DFT results

Sc2S2Te (Immm), (010) surface, film 12.6 angstroms in thickness
functional: LDA
E_vac − E_CBM: 4.63 eV

Cd4S3Te (Cm), (010) surface, film 6.4 angstroms in thickness
functional: HISS+SOC
E_vac − E_CBM: 3.54 eV

SnHg3Se4 (Pmn21), (010) surface, 15.0 Å film
functional: PBEsol
E_vac − E_CBM: 4.00 eV

KIrF6 (R-3m), (11-20) surface, film 11.4 angstroms in thickness
functional: r2SCAN+rVV10
E_vac − E_CBM: 7.22 eV

Hf2SnSSe5 (Cm), freestanding sheet, 2-layer stack
functional: r2SCAN+D3(BJ)
E_vac − E_CBM: 5.68 eV

Ruddlesden-Popper Ba2SnO4 (I4/mmm), (100) surface, film 8.3 angstroms in thickness
functional: PBEsol
E_vac − E_CBM: 2.12 eV

CaNb2O6 (C2/m), (010) surface, film 7.6 angstroms in thickness
functional: PBEsol
E_vac − E_CBM: 3.00 eV

BaScAuTe3 (P2_1/m), (110) surface, film 11.5 angstroms in thickness
functional: HSE06
E_vac − E_CBM: 3.06 eV

Rb2KTcO4 (I-4), (100) surface, 15.8 Å film
functional: HSE06
E_vac − E_CBM: 2.06 eV

BaAgBiS3 (P2_1/m), (010) surface, film 8.2 angstroms in thickness
functional: r2SCAN+D3(BJ)-ATM
E_vac − E_CBM: 3.04 eV

K2NiO2 (I4/mmm), (110) surface, 8.3 Å film
functional: LDA+U
E_vac − E_CBM: 2.55 eV

stannite Cu2CdGeSe4 (I-42m), (100) surface, film 5.7 angstroms in thickness
functional: r2SCAN
E_vac − E_CBM: 4.42 eV

PbN3Br (Pnma), (010) surface, film 8.4 angstroms in thickness
functional: r2SCAN+rVV10
E_vac − E_CBM: 3.15 eV

Sr2PdO3 (Immm), (001) surface, 12.7 Å film
functional: HSE06@PBE
E_vac − E_CBM: 2.06 eV

SrMn2F6 (C2/m), (010) surface, film 8.1 angstroms in thickness
functional: HSE06
remark: not the ground state
E_vac − E_CBM: 1.77 eV

BaAgSeF (P4/nmm), (100) surface, film 6.5 angstroms in thickness
functional: HSE06
E_vac − E_CBM: 2.20 eV

MgCd2O3 (Cmc21), (100) surface, 10.5 Å film
functional: PBEsol
E_vac − E_CBM: 4.89 eV

Cd5SSe3Te (R3m), (11-20) surface, film 4.3 angstroms in thickness
functional: PBEsol+D3
E_vac − E_CBM: 3.48 eV

In2SSe2, point defect Te_{Se} (site 1 of 2) in a sheet, 1 of 8 replaced
functional: HSE06
E_vac − E_CBM: 4.34 eV

YGaF6 (Fm-3m), (001) surface, 4.1 Å film
functional: r2SCAN+D3(BJ)-ATM
E_vac − E_CBM: 3.35 eV

Rb2TeO2F4, (110) film, about 10 Å thick ({10-10} on the underlying hexagonal axes), with Tl for the outermost Rb
functional: PBEsol
E_vac − E_CBM: 3.38 eV

MnGa2O4 (C2/m), (110) surface, film 14.3 angstroms in thickness
functional: r2SCAN+rVV10
remark: not the ground state
E_vac − E_CBM: 3.86 eV

AgMnO4 (P2_1/c), (010) surface, film 12.5 angstroms in thickness
functional: PBEsol
E_vac − E_CBM: 5.56 eV

BeAg2SnS4 (I-4), (100) surface, 14.1 Å film
functional: PBEsol
E_vac − E_CBM: 4.08 eV

BaO (P6_3/mmc), (10-10) surface, film 7.8 angstroms in thickness
functional: r2SCAN+D3(BJ)-ATM
E_vac − E_CBM: 0.82 eV
experiment: BaO (Fm-3m): electron affinity 1.3 eV

RbHg2InTe4 (I222), (010) surface, film 8.8 angstroms in thickness
functional: mTASK
E_vac − E_CBM: 2.87 eV

CaTiF6 (C2/m), (100) surface, film 12.3 angstroms in thickness
functional: r2SCAN
E_vac − E_CBM: 4.57 eV

wurtzite-derived Mg2SbN3 (Cmc21), (100) surface, 5.1 Å film
functional: PBEsol
E_vac − E_CBM: 3.43 eV

Cd2In2O5 (R3m), (11-20) surface, film 3.5 angstroms in thickness
functional: LDA
E_vac − E_CBM: 5.27 eV

SrAs2O6 (P6_3/mcm), (10-11) surface, film 7.9 angstroms in thickness
functional: PBEsol
E_vac − E_CBM: 4.01 eV

As2S2Se (P2_1/c), freestanding sheet, 2-layer stack
functional: r2SCAN+D3(BJ)
E_vac − E_CBM: 3.88 eV

Sr2CdSb2 (Cmc21), (100) surface, 9.5 Å film
functional: PBEsol
E_vac − E_CBM: 3.24 eV